{"formula": "PtPd3Ni2Si3", "sg": "Amm2", "case": "(010) surface, 10.6 Å film", "xc": "DFT-PBE", "remark": "doubtful: it includes the strain energy of another functional's geometry", "γ_surf [J m⁻²]": 1.9}